Simulation summary

Calculations on a substitutional scandium impurity at the titanium site (site 2 of 2) in O8 Sr2 Ti3 (C2/m, monoclinic) (1-in-6 replacement) with PET-OMat-S+D3(BJ) (machine-learned potential) yield a substitutional energy of 1.0 eV.
Calculations on Zn substituting for Fe in D019 Fe3Sn (P63/mmc) (1 in 18) with r²SCAN yield a substitutional energy of 0.3 eV.
Calculations on a substitutional silicon impurity at the copper site in stannite-type Cu2HgSnTe4 (1-in-8 replacement) with HSE06 (remark: doubtful) yield a substitutional energy of 2.9 eV.
With WC, we obtain for Mo substituting for Ti in rhombohedral BaTiO3 (R3m) (1 in 7) (remark: doubtful: it includes the strain energy of another functional's geometry) a substitutional energy of 3.8 eV.
With r²SCAN, we obtain for a substitutional titanium impurity at the niobium site in Nb1 Pd3 Zn2 (P4/mmm, tetragonal) (1-in-4 replacement) a substitutional energy of -0.4 eV.
With r²SCAN, we obtain for a substitutional lutetium impurity at the titanium site (14-fold site) in Ni1 Ti2 (Fd-3m, cubic) (1-in-16 replacement) a substitutional energy of 0.5 eV.
Calculations on a substitutional gallium impurity at the lead site (11-fold site) in Ba3 Pb5 (Cmcm, orthorhombic) (1-in-20 replacement) with r²SCAN yield a substitutional energy of 0.3 eV.
With MS2, we obtain for a substitutional strontium impurity at the barium site in Ba2 Mg17 (R-3m, rhombohedral) (1-in-4 replacement) (remark: doubtful: it includes the strain energy of another functional's geometry) a substitutional energy of 0.2 eV.
Calculations on Bi substituting for Ti in Ti3InN (R-3m) (1 in 21) with PET-OMat-S (machine-learned potential) yield a substitutional energy of 4.1 eV.
With r²SCAN, we obtain for a substitutional tungsten impurity at the molybdenum site in Mo1 V3 (Fm-3m, cubic) (1-in-8 replacement) a substitutional energy of 0.1 eV.
Calculations on a substitutional indium impurity at the germanium site in ordered Sn0.4Ge0.2Si0.4 (P-1, triclinic) (1-in-6 replacement) with PBEsol yield a substitutional energy of 0.4 eV.
With PBEsol, we obtain for a substitutional sulfur impurity at the selenium site in Mn1 Ni3 Se4 (P-43m, cubic) (1-in-16 replacement) a substitutional energy of -0.5 eV.
With r²SCAN+SOC, we obtain for a substitutional gallium impurity at the germanium site (next to 1 C) in ordered Ge2.5Si4.5C (Pmm2, orthorhombic) (1-in-20 replacement) (remark: doubtful: it includes the strain energy of another functional's geometry) a substitutional energy of 0.2 eV.
Calculations on a substitutional gallium impurity at the boron site in B1 Cu1 S2 (I-42d, tetragonal) (1-in-10 replacement) with LDA (remark: doubtful: it includes the strain energy of another functional's geometry) yield a substitutional energy of -0.3 eV.
With r²SCAN, we obtain for a substitutional zinc impurity at the indium site (12-fold site) in Ag1 In5 Y1 (P4/mmm, tetragonal) (1-in-20 replacement) a substitutional energy of 0.2 eV.
With MACE-MPA-0 (machine-learned potential), we obtain for O substituting for B in RuB2 (Pmmn) (1 in 16) a substitutional energy of 0.4 eV.
With r²SCAN, we obtain for Sb substituting for Sn in SrLa2Sn2 (P4/mbm) (1 in 12) a substitutional energy of -1.0 eV.
Calculations on a substitutional gallium impurity at the silicon site in Heusler MnCo2Si (Fm-3m, cubic) (1-in-8 replacement) with PBEsol yield a substitutional energy of 0.8 eV.
Calculations on a substitutional bismuth impurity at the calcium site in Ca1 Cu2 O3 (Pmmn, orthorhombic) (1-in-8 replacement) with r²SCAN+SOC (remark: doubtful: it includes the strain energy of another functional's geometry) yield a substitutional energy of 5.1 eV.
Calculations on a substitutional tantalum impurity at the titanium site in B1 Rh6 Ti2 (Fm-3m, cubic) (1-in-8 replacement) with PBEsol yield a substitutional energy of 0.3 eV.
Calculations on a substitutional titanium impurity at the indium site in ordered In0.5Ga0.5AlO3 (R-3, rhombohedral) (1-in-4 replacement) with r²SCAN+rVV10 (remark: doubtful: the run may have ended in a false, metastable or unconverged electronic or spin state) yield a substitutional energy of -3.0 eV.
With r²SCAN, we obtain for a substitutional iodine impurity at the tellurium site in rock-salt NpTe (1-in-16 replacement) (remark: doubtful: it includes the strain energy of another functional's geometry) a substitutional energy of 0.6 eV.
Calculations on a substitutional copper impurity at the silicon site in Hf5 Si3 (P63/mcm, hexagonal) (1-in-12 replacement) with PBEsol (remark: doubtful) yield a substitutional energy of 2.0 eV.
With PET-OMat-S (machine-learned potential), we obtain for a substitutional gold impurity at the platinum site (4-fold site) in Co1 Ge4 La2 Pt3 (C222, orthorhombic) (1-in-9 replacement) a substitutional energy of 0.9 eV.